{"compound": "Ga₂MgSe₄", "space_group": "Cmcm, no. 63", "method": "SevenNet-0 (machine-learned potential)", "enthalpy of formation [eV atom⁻¹]": -0.6}
{"compound": "GaSrPO", "space_group": "P3m1, no. 156", "method": "DFT (PBEsol)", "enthalpy of formation [eV atom⁻¹]": -1.6}